scalar-relativistic Hartree-Fock run on an isolated pair of neutral Zn atoms, lowest electronic state found, head-on collision, by centre-of-mass energy (remark: not checked against measurements) finished: r_min at 1000 eV = 0.554 Å, r_min at 3000 eV = 0.3892 Å
ωB97M-V//r²SCAN+rVV10 run on amorphous Si3N4 surface with 4.3 NH2 nm⁻² and 4.3 NH nm⁻², reaction [C4H10O3Si]H* + HfCl4 → [C4H10O3Si]HfCl3* + HCl at a full inhibitor layer of butyltrihydroxysilane (bound by Si(nBu)(OH)3 + NH2* → SiC4H11O3* + NH3; 3.4 per nm²), less one molecule per cell,, cell footprint 1.16 nm² (remark: not checked against measurements; its edge-sharing tetrahedra may be unusually reactive; one patch of a glass that a learned potential made; the reference layer relaxed to a lower form; the slab has a lower form) finished: adsorbed-product state energy with respect to the isolated reactants = -0.92 eV, ΔE_rxn (separated reactants → separated products) = -0.62 eV
RPBE on rescaled r²SCAN geometries run on cobalt disilicide (Fm-3m, No. 225), unsupported (100) film with a thickness of 0.71 nm, made, 5 atomic layers, Si-terminated on both sides, ordered H adlayer of 7.1 atoms/nm² on the top surface (remark: not checked against measurements) finished: E_ads per H atom (vs. ½ H2, negative = exothermic, ZPE excluded) = -0.48 eV
r²SCAN+rVV10 run on wurtzite GaN with 16.7% Er on the cation sublattice, zero stress, single Ga40Er8N48 SQS, homogeneous polarization switching via the nonpolar h-BN-like phase (remark: 4f levels left out) finished: V/N_cation at the transition state = 23.84 Å^3, c/a at the transition state = 1.384, computed VBM–CBM gap (at the transition state) = 1.57 eV
ωB97M-V//ωB97X-D3(BJ) run on reaction NiBr2(g) + e⁻ → NiBr(g) + Br⁻(g) (remark: not checked against measurements) finished: 0 K thermochemical threshold energy = -0.22 eV
r2SCAN run on bixbyite In2O3 (Ia-3), Rh on In's site, on the 8a site with 6 O neighbours at a mean 2.18 Å finished: nearest-neighbour Rh–O distance, charge state 0 = 2.07 Å, Rh off-site displacement, q = 0 = 0.00 Å
HSE06 + Boltzmann transport with a constant mean free path run on CuAu-type InMg, r²SCAN geometry (remark: not checked against measurements) finished: three-axis average of the transverse orbital MR at a field-mean free path product of 100 T nm = 1.2 %, three-axis average of the transverse orbital MR at a field-mean free path product of 1000 T nm = 24 %, orbital Δρ_∥/ρ_0 averaged over three axes at Bℓ = 100 T·nm = 0.39 %, orbital Δρ_∥/ρ_0 averaged over three axes at Bℓ = 1000 T·nm = 5.7 %
DD-RSH-CAM run on 2H-MoS2 (P63/mmc), As on Mo's site (remark: a charge may not be stable; this method missed its lab check) finished: ε(−1/−2) − E_v = 1.41 eV, E_c − ε(−1/−2) = 0.06 eV
B2GP-PLYP-D3(BJ)//ωB97X-D3(BJ) run on electron-impact polar dissociation of Al(OH) gas to OH⁻ + Al⁺ (remark: not checked against measurements) finished: 0 K thermochemical threshold energy = 9.72 eV
r2SCAN run on amorphous multicomponent oxide with In, Ga and Zn cations in a mole ratio of 2:2:1, O atom (bonded to 2 In and 1 Ga at 1.78 to 2.17 Å), undefected host, quenched structure no. 7 (remark: such values missed their lab check; a learned potential made the glass) finished: ¹⁷O QCC (C_Q) = 4.69 MHz, quadrupolar asymmetry = 0.66
scalar-relativistic r²SCAN run on isolated neutral Ba–Ta diatomic system, lowest-energy state found, separate α and β spatial orbitals finished: expectation value of S² at a separation of 2.6 Å = 8.85
r²SCAN+rVV10 run on a-SiO2 slab with 4.1 surface OH per nm², bis(cyclopentadienyl)cobalt adsorbed, cell footprint 1.45 nm² (remark: one patch of a glass that a learned potential made; the slab has a lower form) finished: shortest C–H distance between the molecule and the surface (C in the molecule, H in the surface) = 2.17 Å, q_Bader of the adsorbed molecule = 0.06 e
HSE06 on r²SCAN geometries run on amorphous InGaZnO4 of low density (5.24 g/cm³), Zn atom (bonded to 3 O; to 4 O without the defect; 2.62 Å from the defect) at an O vacancy holding two H (charge +2; as one H on metal and a hydroxyl; the missing O was bonded to 2 Ga and 2 Zn; nearest metals Ga at 1.8 Å, Ga at 1.9 Å, Zn at 2.6 Å, Zn at 3.4 Å and Zn at 3.6 Å) (remark: such values missed their lab check; a learned potential made the glass; includes a lasting rearrangement of the glass) finished: ⁶⁷Zn quadrupolar coupling constant C_Q = 54.6 MHz
B2GP-PLYP-D3(BJ)//ωB97X-D3(BJ) run on gas-phase dissociative ionization e⁻ + SiF3(Me-amd) → SiF3⁺ + Me-amd + 2 e⁻, Me-amd: N,N'-dimethylacetamidinato (remark: not checked against measurements) finished: 0 K thermochemical threshold energy = 13.88 eV
r²SCAN+rVV10 with HSE06 band edges run on 2H-MoTe2 (P63/mmc), N on Te's site, with the pure elements as reservoirs (remark: not checked against measurements) finished: midgap formation energy = 0.95 eV, ground-state defect charge for E_F − E_V = E_g/2 = -1 e
PBE0-D3(BJ)//ωB97X-D3(BJ) run on gas-phase reaction Si(CH3)2(N(CH3)2)2 + cyclo[OSiH2OSiH2] → Si(CH3)2(N(CH3)2)(OSiH2OSiH2N(CH3)2), second reactant: a molecular model of a siloxane ring of two Si; surface modeled: silica (remark: not checked against measurements) finished: enthalpy of activation at 298 K (singlet pathway, from separated reactants) = 7.0 kJ mol⁻¹
HSE06 run on wurtzite beryllium oxide, vacant Be lattice site, net charge -2 e (remark: a lower structure may have been missed; this charge state may not be the stable one) finished: distance of the 3 nearest-neighbour O atoms from the vacant lattice site = 1.79 Å, vacancy–O distance (4th nearest O atom) = 1.83 Å
ωB97X-D3(BJ) run on gaseous NbCl, name: niobium monochloride finished: ZPVE = 0.024 eV, vibrational frequency (harmonic) = 394 1/cm
LC-ωPBE-D3(BJ)/SMD//B3LYP-D4 run on the aqueous reaction H2O2 + Si(OH)(SiH3)2(OSiH3) → H2O + Si(OH)(SiH3)(OSiH3)2, undissociated molecules at 1 mol/L in pure water, no explicit solvent (remark: checked against only a few measurements) finished: reaction Gibbs energy Δ_rG at 25 °C = -534.8 kJ mol⁻¹
r²SCAN ΔSCF on r²SCAN+rVV10 geometries run on Ru(0001), with a quarter layer of O in hcp hollows (2×2), O atom (bonded to C, and to Ru of the surface) of intact adsorbed CF3COOH, coverage 0.99 per nm² (remark: not checked against measurements) finished: O 1s core-level shift (CLS) from O bound to C in gas-phase CF3COOH after conversion to the vacuum scale by adding the adsorbate-free surface's work function = -1.91 eV, initial-state O 1s chemical shift referenced to C-bonded O in the free CF3COOH molecule, after adding the surface's pre-adsorption work function = 1.25 eV, final-state term of ΔBE(O 1s) vs. O bonded to C in gas-phase CF3COOH, after adding the work function Φ of the adsorbate-free surface = -3.16 eV
DD-RSH-CAM run on rutile germanium dioxide (P42/mnm, No. 136), S_O defect finished: max. stable charge state q = 2 e, lowest thermodynamically stable charge state = 0.00 e
r2SCAN run on wurtzite aluminum nitride (P63mc, No. 186), H_i defect, lowest-energy structure on the migration pathway (remark: a rival form or path lies close; not checked against measurements) finished: algebraically smallest eigenvalue of P_ij, the elastic dipole tensor, in the +1 charge state with E_F at the valence-band edge (positive if the crystal expands) = 3.5 eV, middle of the three eigenvalues of the elastic dipole P, charge state q = +1, Fermi level pinned at the VBM, P > 0 for expansion = 3.5 eV, P_max(q = +1, E_F = E_VBM), largest eigenvalue of the elastic dipole tensor (positive = expansion) = 13.5 eV
harmonic transition-state theory on optB88-vdW//rev-vdW-DF2 run on the reaction SiHOC(CH3)(CHC(CH3)(O))* → SiOC(CH3)(CHC(CH3)(O))* + H* on Si-terminated MnP-type RhSi(011) (axes b < a < c) (remark: the same calculation in rev-vdW-DF2 missed its lab check on barriers) finished: log10 k_f(200 °C) in s⁻¹ = 5.0, log10 k_f(300 °C) in s⁻¹ = 6.4, log10 k_f(400 °C) in s⁻¹ = 7.5, lg(k_rev/s⁻¹) at 300 °C, site-normalised, unit coverages = 10.7
PBEsol on r²SCAN geometries run on hydrogen-terminated Si0.5Ge0.5 (100)-(2×1) with singly capped dimer atoms, modified by adding 2.4 × 10¹⁴ cm⁻² of HF, recoil ejection of GeH2 from the surface, kick along the outward normal to the group GeH2 as a whole, which has 1 Ge-Si and 1 Ge-Ge bonds to the surface and whose Ge lies 2.98 Å below the highest atom, 1.22 nm² cell at 0 K (remark: not checked against measurements) finished: neutral GeH2 removal energy at frozen geometry = 4.40 eV